Calculations on the gas-phase dissociation MgCp(NEt2)⁻ → MgCp + NEt2⁻ with ωB97M-V//ωB97X-D3(BJ) (remark: not checked against measurements; the ion is at best metastable) yield a D(0 K) of 2.21 eV.
Calculations on the gas-phase dissociation NiH(dmamp)⁺ → Ni(dmamp)⁺ + H (dmamp: 1-dimethylamino-2-methyl-2-propoxo) with ωB97M-V//ωB97X-D3(BJ) (remark: not checked against measurements) yield a D(0 K) of 1.26 eV.
Calculations on the gas-phase dissociation W(C2Me2)(CO)5⁻ (in loosely held pieces) → W(CO)5⁻ + MeC≡CMe (C2Me2: 2-butyne) with ωB97M-V//ωB97X-D3(BJ) (remark: not checked against measurements) yield a D(0 K) of 0.09 eV.
With ωB97M-V//ωB97X-D3(BJ), we obtain for the gas-phase dissociation AlMe2(AsH3)⁻ (in loosely held pieces) → AlMe2⁻ + AsH3 (remark: not checked against measurements) a D(0 K) of 0.13 eV.
With ωB97M-V//ωB97X-D3(BJ), we obtain for the gas-phase dissociation TeH(NiPr2)⁺ → Te(NiPr2) + H⁺ (remark: not checked against measurements; the ion is at best metastable) a D(0 K) of 8.75 eV.